According to r2SCAN, AuHf30SbC15TeBr28 [#8] has a volume of 23.8 Å³ per atom.
At the r²SCAN+rVV10 level, KZr2Se3S [#63] shows a volume of 29.1 Å³ per atom.
At the r2SCAN level, Ta6CN2 [#162] shows a volume of 13.4 Å³ per atom.
At the HSE06 level, Sc3GaO6 [#206] shows a volume of 11.4 Å³ per atom.
At the r²SCAN+rVV10 level, B2SO6 [P21/c] shows a volume of 10.8 Å³ per atom.
At the r²SCAN+rVV10 level, SbS [#88] shows a volume of 36.2 Å³ per atom.
At the r2SCAN level, NaB6 [Cmmm] shows a volume of 8.0 Å³ per atom.
At the r2SCAN level, Ba2VN3 [Cmce] shows a volume of 18.5 Å³ per atom.